First-principles data

* rutile IrO<sub>2</sub>, dilute Ga dopant: DFT-r2SCAN (remark: it replaces Ir) solution energy referenced to the solute chemical potential at saturation 0.27 eV, solute-induced volume change -2.1 Å³ per solute atom
* cubic Laves phase SrPt<sub>2</sub>, (110) surface, top layer Pt, then SrPt: DFT-r2SCAN vacuum work function 4.26 eV
* FeWN2 [P63/mmc], (10-10) surface, ending in N over FeW: DFT-r2SCAN surface energy 2.60 J m-2
* WO(P2O7) [C2/m], interstitial H: r2SCAN+rVV10 with HSE06 band edges (remark: further charges may be stable) donor level (+1/0) above E<sub>v</sub> 2.60 eV, donor ionization energy (+1/0) 0.99 eV
* CdSnF<sub>6</sub> [R-3, No. 148], H interstitial (H<sub>i</sub>): r2SCAN with HSE06 band edges (remark: further charges may be stable) number of unpaired electrons per defect of charge +1 0.00, number of unpaired electrons per defect of charge 0 1
* Fe8Al [I4/mmm], (100) surface, ending in 3 Fe over 3 Fe: DFT-r2SCAN vacuum work function 3.73 eV
* Co<sub>2</sub>FeSi [Fm-3m, No. 225], dilute Pd dopant: DFT-r2SCAN (remark: it replaces Si) solution energy referenced to the solute chemical potential at saturation 0.95 eV, solute-induced volume change 1.2 Å³ per solute atom, magnetic moment of the solute atom 0.1 μ_B
* HfSiO<sub>4</sub> [I4<sub>1</sub>/amd, No. 141], N–N defect pair (NO–NO): DFT-r2SCAN metastable acceptor ionization energy (0/−1) 2.68 eV, metastable double acceptor level (−1/−2) above E<sub>v</sub> 2.36 eV